compound & space group & system & theory & result \\
\hline
CdZn$_2$F$_6$ & Pbcn, No. 60 & (311) surface & r2SCAN & surface energy γ 0.57 J/m^2 \\
Zr$_4$Si$_4$As$_2$SeS & Amm2, No. 38 & - & r2SCAN & bulk modulus B 122 GPa \\
PdGeSb & P21/c & - & r2SCAN & cell volume per atom 20.5 A^3/atom \\
HfIrZn & Cmcm & - & r2SCAN & cell volume per atom 16.7 A^3/atom \\
Al$_{35}$VN$_{36}$ & P3m1, No. 156 & - & r2SCAN & bulk modulus B 209 GPa \\
Cu$_3$PS$_4$ (copper(I) tetrathiophosphate) & I-42m, No. 121 & - & HSE06 & calculated minimum direct band gap 2.29 eV \\
CuMgSiPN4 & I-4 & (101) surface & r2SCAN & surface energy γ 1.98 J/m^2 \\
CaNb2O4 & Cmcm & (001) surface & r2SCAN & r2SCAN-calculated energy of nondissociative adsorption of N$_2$ -1.01 eV \\
TaV$_2$C$_2$ & R-3m, No. 166 & neutral C vacancy, C-rich chemical potentials & r2SCAN & E$_{form}$ 1.47 eV \\
rock-salt thorium(IV) carbide & - & - & PBEsol & cell volume per atom 18.6 A^3/atom \\
Mg$_{15}$NiO$_{16}$ & P4$_2$/mmc, No. 131 & - & r²SCAN0 & largest atom-resolved magnetic moment 1.67 Bohr magnetons; magnetization 0.08 T \\
AcAlN$_2$ & P2$_1$/c, No. 14 & - & r2SCAN & bulk modulus B 102 GPa \\
CuS2 & Pa-3 & (210) surface & r2SCAN & vacuum work function 5.40 eV \\
Li2ZnF4 & Fd-3m & (310) surface, another cut & r2SCAN & surface energy γ 0.69 J/m^2 \\
Sc$_2$MoO$_6$ & P321, No. 150 & - & r2SCAN & enthalpy of formation -3.07 eV/atom \\
SrCu$_2$SnSe$_4$ (copper strontium tin selenide) & Ama2, No. 40 & - & HSE06 & calculated E$_g$ 1.46 eV \\
Sr$_4$CaO$_5$ & C2/m, No. 12 & - & r2SCAN & cell volume per atom 16.5 A^3/atom \\
Li$_2$MgZnSb$_2$ & P-4m2, No. 115 & - & r²SCAN+rVV10 & rigidity modulus 30 GPa; Young's modulus 74 GPa \\
Y$_2$AcSeS$_3$ & Cmcm, No. 63 & (130) surface & r2SCAN & vacuum work function 2.28 eV \\
LiNi$_{15}$Si$_6$Te$_6$ & P-31m, No. 162 & - & r2SCAN & cell volume per atom 15.4 A^3/atom \\
Hf$_3$Ru$_2$Tl$_2$ & I4/mmm, No. 139 & - & r2SCAN & enthalpy of formation -0.36 eV/atom \\
Sr$_7$CdO$_8$ & Fm-3m, No. 225 & - & r2SCAN & cell volume per atom 16.6 A^3/atom \\
Co$_4$(HPO$_2$Cl)(H$_2$PO$_2$)$_3$Cl$_4$·4H$_2$O & P1, No. 1 & - & r²SCAN+U+rVV10 & E$_{exf}$ 9.4 meV/Å² \\
BaCdO$_2$ & P-4m2, No. 115 & - & r²SCAN+U & enthalpy of formation -2.02 eV/atom \\